Simulation summary

Mo9O23F8 [P1, triclinic] by r2SCAN+U+rVV10 → volume 14.3 Å3/atom
Sn6SiO8 (21-30) [P6_3mc, hexagonal] by DFT (r2SCAN) → surface energy per unit area 0.35 J/m^2